[HSE06-D3(BJ)//r2SCAN+rVV10] GaF3(01-12) at its fivefold site, ligand transfer F* + AlCl(CH3)2 → Cl* + AlF(CH3)2, which hands Cl to a top Ga atom (originally bonded to 5 F; already with 2 Cl in place of as many F), 2.01 nm² cell (remark: not checked against measurements; other bonds change too; the ligand ends on another atom): reaction energy from the separated reactants to the separated products = -0.54 eV